Calculated properties

[r2SCAN+rVV10] BaSe2 (C2/c): formation energy from the elements = -1.63 eV per atom
[DFT-HSE06] AlGaHgGeP₄ (No. 4): calculated E_gap = 1.93 eV
[PBE0] majindeite (Mo₃Mg₂O₈): calculated lowest direct bandgap = 3.81 eV, calculated density = 5.46 g cm⁻³
[BSE on r2SCAN] trifluorosulfonium tetrafluoroborate ((SF₃)(BF₄)) (No. 19): linear dichroism at the S 1s absorption edge = 1.01 Mb, Bethe-Salpeter exciton binding energy E_b of the first S 1s absorption peak = 7.7 eV
[r2SCAN+rVV10] NaSiB₆ (No. 74): formation energy from the elements = -0.03 eV per atom
[r2SCAN+rVV10] Bi₃LiTe₂ (No. 166): −Re(ε)/Im(ε) at a wavelength of 350 nm = 0.94, R(350 nm) = 67 %, ΔR between polarizations at 350 nm = 6 points
[DFT-r2SCAN] tetragonal strontium tungsten oxide: shear modulus G = 35 GPa, modulus of elasticity in tension = 92 GPa
[r2SCAN+U] V₂TiCrCa₄O₁₂ (No. 2): magnetic moment = 0.00 μB/atom
[r2SCAN+rVV10] AgTe3 (R-3m), (10-11) surface: surface energy σ = 0.31 J m⁻²
[Boltzmann equation in PET-MAD, on a structure that the potential relaxed and DFT didn't] Rb₂As₃ (No. 70), temperature: 300: mean relative phonon linewidth at 300 K (BTE, machine-learning potential) = 25.59 %
[r2SCAN+U] VLi₂O₃ (No. 12): average volume per atom = 8.6 Å³/atom
[r2SCAN+U with independent particles and r2SCAN+U's gap, where absorption reaches 1 per μm] Nb2V4O9 (P-3c1): optical absorption edge taken at α = 1 μm⁻¹ = 1.10 eV
[r2SCAN+U] Pt₂ZnCu₅O₈ (No. 65): calculated density = 8.16 g cm⁻³, energy relative to competing phases = 19 meV/atom
[DFT-r2SCAN] Ni₁₃Co₂ (No. 2): calculated density = 9.26 g cm⁻³, energy relative to competing phases = 8 meV/atom, atomization energy per atom = 4.66 eV per atom, density of states at the Fermi level = 1.03 per eV per atom
[ensemble Monte Carlo (on r2SCAN's valleys corrected by HSE06)] AgBe3AlTe5 (P1), bands: hse06, direction: fastest, kelvin: 300, field: 100, length: 50: peak electron drift velocity = 0.84 10⁷ cm/s, field required for 90% of maximum electron velocity = 77 kV/cm, electron velocity roll-off from the peak field E_p to 2E_p = 8 %, electron drift velocity v_d at E = 100 kV/cm = 0.82 10⁷ cm/s, average energy per electron in an electric field of 100 kV/cm = 0.094 eV, average electron velocity over the first 50 nm at 100 kV/cm = 0.82 10⁷ cm/s
[an optimally tuned hybrid with spin-orbit coupling] CuCd2AlTe4 (I-42m): calculated E_gap = 1.91 eV
[phonons at Γ and the response to a field (r2SCAN+rVV10)] rock-salt PbTe (Fm-3m): static dielectric constant used in AMSET = 275.4, effective PO phonon energy ħω_PO = 15 meV
[DFT-r2SCAN] NbTi₆CN₆ (No. 160): bulk modulus = 295 GPa
[DFT-r2SCAN] (112̄3)-oriented Be₃NiMoTa surface (No. 160), no spin: surface energy σ = 2.91 J m⁻²
[HSEsol] Ta₃YLa₂O₁₂ (No. 15): formation energy from the elements = -3.43 eV per atom
[r2SCAN+rVV10] GaNaGeSi₂As₂ (No. 160): calculated density = 3.82 g cm⁻³, atomization energy per atom = 3.66 eV per atom
[DFT-HSE06] Li2CuTaSe4 (P-42m): optical permittivity ε_opt = 3.82, lowest Γ-point optical vibrational wavenumber = 56 cm⁻¹, maximum phonon frequency ω_max at Γ (with NAC) = 413 cm⁻¹
[DFT-PBEsol] Heusler Cu2HfAl (Fm-3m): average volume per atom = 14.4 Å³/atom
[AMSET without the carriers' screening of phonons (r2SCAN's bands fitted to HSE06's, with spin-orbit coupling)] Au₃Ag₃Ge₁₀P₁₂ (No. 5): Fröhlich scattering fraction for electrons in the impurity-free crystal at 900 K = 92 %, AMSET n-type PF_best/PF_worst at 900 K and the optimal doping for the best axis = 1.0, maximum n-type power factor along the best axis at 900 K (AMSET) = 64.0 μW/(cm K²), σ (AMSET, n_e = 10¹⁹ cm⁻³, T = 900 K) = 251 S/cm, μ_e (n = 10¹⁹ cm⁻³, 900 K, AMSET) = 156 cm²/Vs